DFT results

Compound, Symmetry, System, Method, Remark, Isotropic ¹⁷O HFCC [MHz], Anisotropic part b of the ¹⁷O hyperfine interaction (A∥ = a_iso + 2b) [MHz]
α-alumina, R3̄c, "(Y_Al–Y_Al) defect complex, charge +2, spin 1, about C1 symmetry, nucleus: O with 2 Al at 1.86 to 1.95 Å and 2 Y at 2.13 to 2.25 Å, 6.0 Å from the atom with the most spin", r²SCAN on HSE06 geometries, in a test radical the isotropic part was over 25% off the all-electron value, -31.7, -23.2